crystal  space group  theory  average distance from the As site to the atoms in its nearest-neighbour shell [Å]
AlB5N3As3  C2, no. 5  PBE+D3(BJ)  2.000
AlB3As4  C2/m, no. 12  rVV10  2.019